Simulation summary

[r2SCAN] Si at the Σ13 (510) symmetric tilt grain boundary about [001] in fcc Al, one solute atom per 1.22 nm² (remark: not checked against measurements): solute energy at the most stable free-surface site on either side of the fracture, relative to substitutional solution in bulk Al (negative = segregates) = -0.54 eV